Simulation summary

GGA-PBE gives cubic LuYCo4 intermetallic (F-43m) (ferromagnetic) a net magnetic moment μ of 0.62 Bohr magnetons per atom.
RPBE predicts that tetragonal BaMnO2S (P4/mmm) has a net magnetic moment μ of 0.69 Bohr magnetons per atom.
RPBE gives monoclinic platinum cobalt silicide (PtCoSi) (Pm) a net magnetic moment μ of 0.31 Bohr magnetons per atom.
DFT-LDA predicts that orthorhombic Fe2CoPt3Ni2 intermetallic (Pmm2) (shear strain of +6.75% between the [001] and [010] directions) has a net magnetic moment μ of 1.27 Bohr magnetons per atom.
DFT-LDA gives tetragonal Co3Pt2Ni3 intermetallic (P-4m2) (+1.6% (001) biaxial strain) a net magnetic moment μ of 0.93 Bohr magnetons per atom.
r2SCAN+rVV10 gives VIn3O6 (R3) a net magnetic moment μ of 0.20 Bohr magnetons per atom.
r2SCAN+rVV10 gives hexagonal V2S3Se (P-6m2) ((0001)-plane biaxial strain: +3%, cell clamped out of plane) a net magnetic moment μ of 0.32 Bohr magnetons per atom.
GGA-PBE gives orthorhombic ReFePtNi intermetallic (Pmmm) (remark: not the ground state) a net magnetic moment μ of 0.56 Bohr magnetons per atom.
GGA-PBE gives orthorhombic barium strontium ruthenium oxide (BaSrRu2O6) (Imm2) (shear strain of +6.75% between the [001] and [100] directions) a net magnetic moment μ of 0.38 Bohr magnetons per atom.
GGA-PBEsol predicts that tetragonal Co2NiCu2Al5 intermetallic (P4mm) (+1.5% (001) biaxial strain) has a net magnetic moment μ of 0.07 Bohr magnetons per atom.
r2SCAN+rVV10 predicts that tetragonal Fe2CoPt5 intermetallic (P4/mmm) has a net magnetic moment μ of 1.33 Bohr magnetons per atom.
r²SCAN gives cubic CoNi3V8 intermetallic (Pm-3m) a net magnetic moment μ of 0.84 Bohr magnetons per atom.